Simulation summary

VNb [Fd-3m], on the lattice of TaNb
functional: AM05
remark: doubtful
net magnetic moment μ: 0.18 Bohr magnetons per atom

NbCo<sub>5</sub> [P-62m]
functional: optB88-vdW
average DOS within approximately ±0.2 eV of the Fermi level: 1.121 states/eV per atom
spin polarization near E<sub>F</sub>: -21.93 %
maximum local spin moment: 0.901 μB

NbMo<sub>2</sub> [Cmcm], at 2 GPa
functional: GGA-PBEsol
remark: without LO-TO splitting
top zone-centre optical mode: 269 cm⁻¹

TiV<sub>3</sub>In<sub>2</sub>C<sub>2</sub> [P3m1]
functional: PET-MAD-S 1.6 (machine-learned potential)
E<sub>f</sub>: -0.56 eV/atom

RuNiSi<sub>2</sub> [P4mm]
functional: GGA-PBEsol
mean atomic volume: 12.2 Å3/atom

YLiGa [P6<sub>3</sub>/mmc], at 4 GPa
functional: WC
calculated band-gap energy: 0.00 eV

K2O [P42/mnm]
functional: LDA
remark: without LO-TO splitting
top zone-centre optical mode: 294 cm⁻¹

ordered In<sub>0.6</sub>Ga<sub>0.4</sub>P [R3m]
functional: GGA-PBEsol
reciprocal of the direction-averaged inverse hole effective mass: 0.152 m_e
G<sub>H</sub>: 37.76 GPa
Hill Young's modulus E<sub>H</sub>: 96.39 GPa
C11: 126.7 GPa
C12: 45.16 GPa